Tl3In3Se2S4 in #166 by r²SCAN → density 6.83 g/cm³, energy above competing phases 16 meV/atom, cohesive energy 3.20 eV/atom
Ca2AuBi in P21/m by r2SCAN+rVV10 → bulk modulus 46 GPa
RuMo2Te4 in #2, non-spin-polarized by r2SCAN+rVV10 → density 7.57 g/cm³, cohesive energy 4.46 eV/atom
LiNiFeV2O8 in #2, element: Li by r2SCAN+U → mean binding energy of the Li 4.67 eV per atom, mean voltage for removing all the Li 4.67 V, swelling with the Li, against the emptied crystal 13.9 %, energy above rivals with all the Li removed 73 meV per atom, mean voltage of taking out all its Li 4.67 V